Calculated properties

With transition-state theory on HSE06-D3(BJ)//r2SCAN+rVV10, we obtain for the etch step (*O)SiF3 + CF3(g) → *O• + SiF3(CF3)(g) (CF3• breaking the last Si-O back bond, from the Si side; once the site has reacted with 2 HF) on F-terminated α-cristobalite SiO₂(101) (4.9 F nm⁻²) (A_cell = 1.63 nm²) (remark: this method missed its lab check on barriers; a lower path may exist; semilocal DFT tends to lower or remove radicals' barriers; the products lie above the transition state) a log10 of the rate of crossing the barrier in s⁻¹ (from the gas at 1 Torr, per free site, 25 °C) of -43.2, a log10 of the rate of crossing the barrier in s⁻¹ (from the gas at 1 Torr, per free site, 250 °C) of -23.9 and a log10 of the rate of crossing the barrier in s⁻¹ (from the gas at 1 Torr, per free site, 600 °C) of -13.5.